1. nitrided SiO2 on the polar faces of 4H-SiC, C atom (bonded to 4 Si at 1.88 to 1.98 Å; 2.3 Å from the defect's centre; 1.2 Å into the 4H-SiC from the interface at the Si face (0001) of 4H-SiC) at interstitial H (charge -1; 2.5 Å into the 4H-SiC from the interface at the Si face (0001) of 4H-SiC) in a stack: HSE06 (remark: one small model of the interface) ground-state IAO charge of C -1.04 e